Calculated properties

DFT-HSE06 predicts that orthorhombic VNi5 (space group Cmmm) has a computed E_g of 0.0 eV.

DFT-HSE06 predicts that triclinic Ir2Cu2S5O (space group P1) has a computed E_g of 0.0 eV.

r2SCAN+SOC gives the (101) surface of Zr4ZnGa (space group P4/mcc) (6.1 Å film) a computed E_g of 0.0 eV.

DFT-HSE06 gives the (110) surface plane of monoclinic Au3In2Bi2 (space group C2/m) (4.1 Å thin film) a computed E_g of 0.0 eV.

DFT-HSE06 gives the (110) surface plane of cubic IrRhZnAl (space group F-43m) (10.5 Å thin film) a computed E_g of 0.0 eV.

HISS gives the (110) surface plane of tetragonal Ta5WMo4 (space group P4/mmm) (4.5 Å thin film) a computed E_g of 0.0 eV.

optB88-vdW predicts that monoclinic Ca2MgCoRh (space group C2/c) has a computed E_g of 0.0 eV.

DFT-HSE06 predicts that the (110) surface plane of tetragonal MgTiTa (space group P4/nmm) (9.2 Å thin film) has a computed E_g of 0.0 eV.

sX-LDA predicts that the (10-10) surface plane of beta-tricalcium dinitride (3.5 Å thin film) has a computed E_g of 0.6 eV. Experiment gives bulk Ca3N2 (α, anti-bixbyite, Ia-3) a band gap of 1.55 eV.

DFT-HSE06 gives the (100) surface of SnSi3 (space group Pmmn) (6.0 Å film, hydrogen-capped) a computed E_g of 2.1 eV.

TM gives the (101) surface of Cr4Ga (space group I4/m) (7.9 Å film) a computed E_g of 0.0 eV.

DFT-PBEsol predicts that the (100) surface plane of tetragonal Zr2Ni2Au (space group P4/mbm) (10.4 Å thin film) has a computed E_g of 0.0 eV.